First-principles data

r²SCAN+rVV10 on rescaled r²SCAN geometries gives S at a vacancy trap on the C sublattice of tantalum monocarbide [No. 225] (S next to 6 Ta and 12 C) (remark: not checked against measurements; the small cell strains the interstitial, raising its energy) a binding energy Eb between the vacancy and the S interstitial (zero-point vibrations omitted, positive if binding is favourable) of 6.00 eV and a zero-point-corrected vacancy binding energy E_bind of interstitial S (ZPE from r2SCAN, positive when binding is favorable) of 6.00 eV.
r²SCAN+rVV10 on rescaled r²SCAN geometries gives S trapped at a vacancy of Ti in Ti5Si3 [P63/mcm] (the lowest of the inequivalent Ti sites, S next to 5 Ti) (remark: not checked against measurements; includes the vacancy's move to another kind of site; a site further from the vacancy may bind it more) a binding energy Eb between the vacancy and the S interstitial (zero-point vibrations omitted, positive if binding is favourable) of -0.56 eV and a zero-point-corrected vacancy binding energy E_bind of interstitial S (ZPE from r2SCAN, positive when binding is favorable) of -0.55 eV.
RPBE on rescaled r²SCAN geometries gives S trapped at a vacancy of Ni in Ni3Al [Pm-3m] (S next to 8 Ni and 4 Al) (remark: not checked against measurements; run without spin, though r2SCAN would give the crystal moments) a binding energy Eb between the vacancy and the S interstitial (zero-point vibrations omitted, positive if binding is favourable) of 2.17 eV and a zero-point-corrected vacancy binding energy E_bind of interstitial S (ZPE from r2SCAN, positive when binding is favorable) of 2.23 eV.
RPBE on rescaled r²SCAN geometries gives the S–vacancy complex in tantalum metal [No. 136] (the lowest of the inequivalent Ta sites, S next to 8 Ta) (remark: not checked against measurements; includes the vacancy's move to another kind of site) a binding energy Eb between the vacancy and the S interstitial (zero-point vibrations omitted, positive if binding is favourable) of 2.99 eV and a zero-point-corrected vacancy binding energy E_bind of interstitial S (ZPE from r2SCAN, positive when binding is favorable) of 3.02 eV.